r2SCAN+SOC run on BaAu2 in I41/amd, (110) surface, 9.4 Å film (remark: doubtful: it includes the strain energy of another functional's geometry) finished: surface energy γ = 0.55 J/m²
LDA run on SrPt2As2(010) slab in P21/c, monoclinic, 4.5 Å film (remark: doubtful: it includes the strain energy of another functional's geometry) finished: surface energy γ = 0.91 J/m²
PET-OMat-S (machine-learned potential) run on scandium monosulfide (ScS) in P63/mmc, hexagonal, (10-10) surface, 6.1 Å film finished: surface energy γ = 0.79 J/m²
r2SCAN run on Ca3Au9Sn2(001) slab in C2/m, monoclinic, 13.4 Å film finished: surface energy γ = 0.88 J/m²
r2SCAN run on Y2InN(001) slab in Cmcm, orthorhombic, 4.8 Å film finished: surface energy γ = 1.02 J/m²
PBEsol run on CsZnInP2(110) slab in C2/m, monoclinic, 11.9 Å film finished: surface energy γ = 0.51 J/m²
MS0 run on YIr4Ga6 in I-42m, (001) surface, 9.2 Å film (remark: doubtful: it includes the strain energy of another functional's geometry) finished: surface energy γ = 1.80 J/m²
PBEsol run on Au4Al(001) slab in P213, cubic, 3.5 Å film finished: surface energy γ = 1.07 J/m²
HSE06 run on CeRu4Sn6(001) slab in I-42m, tetragonal, 9.7 Å film finished: surface energy γ = 1.49 J/m²
HSE03 run on Mn3B4(100) slab in Immm, orthorhombic, 7.3 Å film (remark: doubtful: it includes the strain energy of another functional's geometry) finished: surface energy γ = 2.72 J/m²
HSE06 run on ScAu5(10-10) slab in P-62m, hexagonal, 17.3 Å film (remark: doubtful: it includes the strain energy of another functional's geometry) finished: surface energy γ = 1.02 J/m²
PBEsol run on NbCuAl(100) slab in I4mm, tetragonal, 8.6 Å film finished: surface energy γ = 2.32 J/m²
optB88-vdW run on Ti2Pd2Ag(100) slab in P4/mbm, tetragonal, 11.1 Å film (remark: doubtful: it includes the strain energy of another functional's geometry) finished: surface energy γ = 1.98 J/m²
MACE-MPA-0 (machine-learned potential) run on Zr3Zn2O(001) slab in P4132, cubic, 5.4 Å film finished: surface energy γ = 1.65 J/m²
MACE-MPA-0 (machine-learned potential) run on ZnInNO in Pca21, (100) surface, 5.9 Å film finished: surface energy γ = 0.89 J/m²
r2SCAN run on ZrTaRu in I4mm, (100) surface, 11.1 Å film finished: surface energy γ = 2.73 J/m²
SevenNet-0 (machine-learned potential) run on AcHO2(100) slab in P21/m, monoclinic, 8.7 Å film finished: surface energy γ = 0.42 J/m²
r2SCAN+SOC run on SrScAs(100) slab in I4/mmm, tetragonal, 8.7 Å film (remark: doubtful: it includes the strain energy of another functional's geometry) finished: surface energy γ = 0.84 J/m²
HISS run on Ba2Cd(110) slab in I4/mmm, tetragonal, 17.8 Å film (remark: doubtful: it includes the strain energy of another functional's geometry) finished: surface energy γ = 0.36 J/m²
r2SCAN run on Ga2BAs2Sb in Imm2, (100) surface, 7.8 Å film finished: surface energy γ = 0.73 J/m²
r2SCAN run on Mg5Sc4 in I4/mmm, (110) surface, 13.3 Å film finished: surface energy γ = 1.30 J/m²
HSE06 run on V5Cr(100) slab in Cmmm, orthorhombic, 4.1 Å film (remark: doubtful: it includes the strain energy of another functional's geometry) finished: surface energy γ = 2.78 J/m²
PBEsol+D3(BJ) run on rock-salt potassium bromide(001) slab in Fm-3m, cubic, 19.7 Å film finished: surface energy γ = 0.30 J/m²
PET-OMat-S (machine-learned potential) run on Fe3CoPtNi(110) slab in P4mm, tetragonal, 5.6 Å film finished: surface energy γ = 2.23 J/m²
PBEsol run on Y2NiZn(110) slab in P4/mmm, tetragonal, 7.2 Å film finished: surface energy γ = 1.24 J/m²
HSE06 run on La2PdAs(001) slab in Cmcm, orthorhombic, 6.5 Å film (remark: doubtful: it includes the strain energy of another functional's geometry) finished: surface energy γ = 1.09 J/m²
r2SCAN run on CaAuInGa(010) slab in Cmc21, orthorhombic, 10.5 Å film finished: surface energy γ = 0.70 J/m²
HISS run on Ti2Rh in I4/mmm, (110) surface, 4.3 Å film (remark: doubtful: it includes the strain energy of another functional's geometry) finished: surface energy γ = 2.38 J/m²
PBEsol run on HfTi3P2 in I4mm, (100) surface, 7.2 Å film finished: surface energy γ = 2.20 J/m²
r2SCAN+D3(BJ) run on LiBa2CuP2 in P-6m2, (11-20) surface, 4.3 Å film finished: surface energy γ = 0.73 J/m²
AM05 run on potassium trifluoroargentate(II) (KAgF3) in Pnma, orthorhombic, (100) surface, 9.2 Å film (remark: doubtful: it includes the strain energy of another functional's geometry) finished: surface energy γ = 0.24 J/m²
MACE-MPA-0 (machine-learned potential) run on EuCoGe3(100) slab in I4mm, tetragonal, 4.2 Å film finished: surface energy γ = 0.91 J/m²